According to PBEsol ΔSCF on r2SCAN geometries, the $\mathrm{V_{N}}$-$\mathrm{Sc_{Al}}$ associate in wurtzite aluminium nitride (charge +1, atom: Al with 3 N at 1.85 to 1.88 Å, 1.9 Å from the defect) (remark: such values missed their lab check, which had only other elements) has a binding-energy shift of the Al 2p photoemission peak from its position in the defect-free material of 0.61 eV.
According to HSE06 on r2SCAN geometries, a Zn atom (bonded to 5 O; 3.54 Å from the defect) at an O vacancy holding two H (charge +2; as one H on metal and a hydroxyl; the missing O was bonded to 2 In and 1 Zn; nearest metals In at 1.8 Å, Zn at 2.5 Å, Zn at 2.7 Å, In at 2.8 Å and Zn at 3.2 Å) in a-InGaZnO (In:Ga:Zn = 2:1:2) (remark: such values missed their lab check; a learned potential made the glass; the structure isn't a minimum in HSE06; includes a lasting rearrangement of the glass; the sign means little, as η is near 1) has an electric quadrupole interaction constant C_Q(⁶⁷Zn) of 17.1 MHz.